Computed values

(2×1)-reconstructed Si(100) surface with each dimer atom capped by one H, Si atom (in H2ISi; bonded to 2 H and I, and to Si of the surface) of the adsorbed product of the step Si-H* + SiH2I2 → Si-SiH2I* + HI, surface concentration Γ = 0.85 nm⁻² by PBEsol ΔSCF on r2SCAN+rVV10 geometries (remark: its lab check passed, but had no case like this; the product may have lower forms) => Si 2p3/2 XPS binding energy referred to the vacuum level of the surface before adsorption and calibrated to a single measured peak 105.34 eV, ΔBE(Si 2p3/2) vs. the substrate peak 1.35 eV
the reaction SiHI2* → SiI2* + H* on Si-terminated NbSi2(10-12) by harmonic transition-state theory on RPBE//rev-vdW-DF2 => log10 of the forward rate coefficient in s⁻¹ at 200 °C 10.9, log10 of the forward rate coefficient in s⁻¹ at 300 °C 11.2, log10 of the forward rate coefficient in s⁻¹ at 400 °C 11.5
β-Si3N4(0001) covered with OH (6.0 nm⁻²) and NH (6.0 nm⁻²), recoil ejection of OH from the surface, kick along the outward normal to the group OH as a whole, which has 1 O-Si bond to the surface and whose O is outermost, 1.50 nm² cell at 0 K by r²SCAN (remark: on a coarse k-mesh that may miss the band edges) => computed pre-recoil slab bandgap 5.01 eV
reaction Ti(N(CH3)2)4(g) + 4 SiHCl3(g) → TiSi2(s) + 2 SiCl4(g) + 4 CH3NCH2(g) + 2 H2(g) + 4 HCl(g) by CCSD(T) with measured sublimation enthalpies and rev-vdW-DF2's formation energy of the solid => change in enthalpy on reaction, ΔH, at 298 K 7.01 eV
H abstraction from CH3C(CH2)CH2* by the Ru(10-11) surface to give tmm* + H*, tmm: trimethylenemethane by harmonic transition-state theory on r2SCAN+rVV10//rev-vdW-DF2 (remark: the same calculation in rev-vdW-DF2 missed its lab check on barriers) => log10 of the forward rate coefficient in s⁻¹ at 200 °C 8.5, log10 of the forward rate coefficient in s⁻¹ at 300 °C 9.2, log10 of the forward rate coefficient in s⁻¹ at 400 °C 9.7, log₁₀(k_−1/s⁻¹), reverse step, per site with θ = 1 for each reacting adsorbate, T = 300 °C 5.2
amorphous Al2O3 with 7.2 OH per nm², reaction Mo(MeCp)(CO)2(NO) → Mo(MeCp)(CO)(NO)* + CO (Mo(MeCp)(CO)2(NO) = dicarbonyl(methylcyclopentadienyl)(nitrosyl)molybdenum) at a full inhibitor layer of bis(dimethylamino)dimethylsilane (bound by SiMe2(NMe2)2 + H* → SiC4H12N* + C2H7N; 1.8 per nm²), 1.11 nm² cell by r2SCAN+rVV10 (remark: an unconfirmed saddle; one patch of a glass that a learned potential made; the slab has a lower form) => reacting Mo-O distance at the transition state 2.24 Å, reacting Mo-C distance at the transition state 2.56 Å
amorphous Ga-Zn-O with Ga:Zn = 1:5, O atom (bonded to 4 Zn; 3.90 Å from the defect) at an O vacancy (charge 0; the missing O was bonded to 4 Zn; nearest metals Zn at 1.5 Å, Zn at 1.6 Å, Zn at 2.3 Å, Zn at 2.4 Å and Zn at 3.6 Å) by r²SCAN (remark: not checked against measurements; a learned potential made the glass; with the core hole its sign may differ) => initial-state O 1s binding energy relative to the average for oxygen in the defect-free film 0.35 eV, change in the atom's initial-state O 1s binding energy on introducing the defect 0.01 eV
surface reaction CH2NH_ads → CH2N_ads + H_ads on NiSi(010) terminated by both Ni and Si atoms (axis convention b < a < c) by RPBE//rev-vdW-DF2 => E_a from the adsorbed reactant 1.75 eV, transition-state energy relative to the gas-phase reactant 0.04 eV
4H-SiC [P63mc], Be on Si's site, on the hexagonal site of Si, net spin 1 μB at charge -1 and 0 μB at charge -2 by HISS + one-dimensional multiphonon theory with HSE06 coupling (remark: from an extrapolated curve; near or past the s-wave limit, so it only shows fast capture; such values missed their lab check badly, and real capture can be far faster) => direct NMP hole capture cross section, 300 K, charge state -2 3.1e-14 cm²
LuPdIn [P-62m] by LAK (remark: not checked against measurements) => product of bulk resistivity and electron mean free path for current along a, with constant mean free path 23.5 ×10⁻¹⁶ Ω m², (ρ₀λ)_c, constant mean free path 9.21 ×10⁻¹⁶ Ω m², direction-averaged ρ₀λ product (constant mean free path approximation) 15.5 ×10⁻¹⁶ Ω m²
TaBr adsorbed on N-terminated ε-TaN(10-11) by rev-vdW-DF2 => q_ads (Bader) 0.68 e, work function shift on adsorption at 1 adsorbate per 1.12 nm² 0.45 eV, wavenumber of the stiffest harmonic adsorbate mode 263 cm-1
gaseous [AlMe2(OiPr)]2, name: isopropoxodimethylaluminium dimer by ωB97M-V without VV10//ωB97X-D3(BJ) (remark: not checked against measurements) => average static electronic dipole polarizability 26.3 Å^3
gaseous AgI, name: silver monoiodide by ωB97M-V//ωB97X-D3(BJ) => E(cation, optimized) − E(cation, neutral geometry) -0.07 eV, ΔE for anion relaxation from the neutral equilibrium structure -0.12 eV
Mo_2 on clean β-Mo2N(001), lowest-energy flat-lying configuration by GGA-PBEsol => min. d(Mo–Mo), intracluster 2.33 Å, minimum distance to surface N atoms 2.04 Å, net atomic charge summed over the cluster, Bader method 0.18 e, Hirshfeld-partitioned net spin moment on the supported cluster 0.0 μB, cluster adhesion energy referenced to the unrelaxed gas-phase cluster in its supported shape (positive means bound) 7.00 eV
α-cristobalite SiO2(101) with 4.9 single silanols per nm², reaction O-MoCl4* + N2H4 → O-MoCl3(NHNH2)* + HCl (co-reactant's ligand exchange; following O-H* + MoCl5 → O-MoCl4* + HCl; the grafted Mo is bonded to one O of the surface), 1.63 nm² cell by transition-state theory on r2SCAN+rVV10 (remark: this method missed its lab check on barriers; a lower path may exist) => log₁₀ of the first-order rate constant for reaction from the adsorbed state, in s⁻¹, at 100 °C -5.0, log₁₀ of the first-order rate constant for reaction from the adsorbed state, in s⁻¹, at 200 °C -1.3, log₁₀ of the first-order rate constant for reaction from the adsorbed state, in s⁻¹, at 300 °C 1.0, log₁₀ of the first-order rate constant for reaction from the adsorbed state, in s⁻¹, at 400 °C 2.7
Σ3 [1-10] tilt ATGB in fcc Ir with (771) and (113) terminating planes by GGA-PBEsol (remark: the same calculation in r2SCAN missed its lab check) => γ_GB 1.077 J m⁻²
dual cation-doped m-Hf0.5Zr0.5O2 (P21/c) with La on 6.25% and Al on 6.25% of cation sites and charge-compensating vacancies on 3.12% of O sites, zero stress, one Hf14Zr14La2Al2O62 special quasirandom structure (SQS) by r2SCAN+rVV10 => effective coordination of La atoms 6.9, average length of bonds to La 2.401 Å, effective coordination of Hf atoms 6.5, average length of bonds to Hf 2.119 Å, effective coordination of Zr atoms 6.5, average length of bonds to Zr 2.139 Å
elementary step HCOOH* → COOH* + H* on Mo(110) precovered with 2.3 cyclopentadienyl groups per nm², surface cell area 1.75 nm² by rev-vdW-DF2 (remark: not checked against measurements) => reaction energy with each species adsorbed separately -0.60 eV
amorphous oxide with a metal composition of In:Ga:Zn = 1:3:2, O atom (neighbours Ga at 1.88 Å (which has 5 O), In at 2.10 Å (5 O), In at 2.18 Å (6 O)), defect-free, melt-quenched sample 3, broadened by 1 eV, energy scale aligned to the experimental peak of ZnO by LAK with a full core hole on r2SCAN geometries (remark: such values missed their lab check; a learned potential made the glass) => photon energy at which the O K-edge absorption cross section first reaches 0.25 Mb 531.76 eV, O K-edge XAS centroid (528–548 eV) 538.39 eV, X-ray absorption peak energy E_p (O K edge, 1st of 4 peaks) 533.5 eV, energy of the 2nd of 4 maxima in the oxygen K-edge X-ray absorption spectrum 538.0 eV, energy position of peak 3 of 4 in the O K-edge absorption spectrum 540.2 eV, location of the 4th of 4 maxima in the O K-edge absorption cross-section 545.5 eV
N replacing O in the W(110)/m-HfO2(010)/W(110) MIM stack, within the monoclinic HfO2 layer, d = 9.8 Å from the electrode's outermost plane, interface 1, 3 Hf neighbours, 9.4×10¹³ cm^-2 by LAK (remark: one site in one model) => stable charge state for E_F at the electrode Fermi level -1 e, number of electrons the electrode gains from the defect, from Bader analysis -0.28, atoms-in-molecules (AIM) net charge on the nitrogen atom -1.72 e
InGaZnO4 in the amorphous state, Ga atom (bonded to 4 O; 2.38 Å from the defect) at interstitial H (charge +1; as a hydroxyl; nearest metals Ga at 2.4 Å, Ga at 2.5 Å, In at 2.5 Å, In at 2.6 Å and Zn at 3.3 Å) by LAK on r2SCAN geometries (remark: such values missed their lab check; a learned potential made the glass) => C_Q(⁷¹Ga) -11.2 MHz
m-ZrO2(001) surface hydroxylated with 7.5 bridge-bonded OH per nm², reaction O-Hf(NMe2)3* + H2O → O-Hf(NMe2)2(OH)* + HNMe2 (co-reactant's ligand exchange; following O-H* + Hf(NMe2)4 → O-Hf(NMe2)3* + HNMe2; the grafted Hf is bonded to two O and one OH of the surface), 1.07 nm² surface cell by r2SCAN+rVV10 (remark: this method missed its lab check on barriers) => activation energy referenced to an intermediate 0.27 eV, energy of the transition state above the separated reactants -0.94 eV, reverse reaction barrier measured from an intermediate 0.45 eV, max(E_j − E_i) over all states i and later states j of the reaction path, including the desorbed state 1.06 eV
initially bare TiN(100) after substitution of 11.2 N per nm², each by 2 O, 0.71 nm² surface cell by r2SCAN+rVV10 (remark: a rebuilt layer, which a real surface needn't reach; from a provisional projection) => mean ICOHP of the intact Ti–N back bonds before modification, for surface Ti bonded to 1 O of the added atoms -3.11 eV, ⟨ICOHP⟩ of intact Ti–N backbonds, after modification, surface Ti with 1 added O -3.25 eV
amorphous In-Zn-O with In:Zn = 1:1, O atom (bonded to 3 In and 1 Zn; 3.92 Å from the defect) at an O vacancy holding one H (charge +1; as H on metal; the missing O was bonded to 1 In and 3 Zn; nearest metals Zn at 1.9 Å, Zn at 2.0 Å, Zn at 2.2 Å, In at 2.4 Å and Zn at 3.0 Å) by LAK on r2SCAN geometries (remark: such values missed their lab check; a learned potential made the glass) => nuclear quadrupole coupling constant C_Q of ¹⁷O 2.01 MHz